First-principles data

* thermal ALD cycle Ru(EtCp)2/purge/H2O/purge for Ru growth on Ru(10-15), doses: 10 Pa for 2 s then 100 Pa for 10 s, with 5 s purges: a mean-field microkinetic model on optB88-vdW//rev-vdW-DF2 (worse than guessing on published processes) (remark: this model missed its lab check; every site acts as a step edge in the model; the precursor already loosens a ligand as it lands; the model has no sink for the precursor's carbon, so any that stays limits growth; no growth of Ru, with solid RuO2 favoured; that may be false, as this functional puts deposition too far uphill) net growth per cycle (GPC) of Ru at 100 °C 0.00 atoms/nm², net growth per cycle (GPC) of Ru at 200 °C 0.00 atoms/nm²
* thermal ALD of RuSi on Ru/Si-terminated CsCl-type RuSi(110) from Ru(tmm)(CO)3, then SiH2Cl2, doses: 10 Pa for 2 s then 100 Pa for 10 s, with 5 s purges, tmm: trimethylenemethane: a mean-field microkinetic model on optB88-vdW//rev-vdW-DF2 (worse than guessing on published processes) (remark: this model missed its lab check; the model has no sink for the precursor's carbon, so any that stays limits growth; some by-products' volatility is assumed; no growth of RuSi; that may be false, as this functional puts deposition too far uphill) net growth per cycle (GPC) of Ru at 400 °C 0.057 atoms/nm², net growth per cycle (GPC) of Si at 400 °C 0.086 atoms/nm²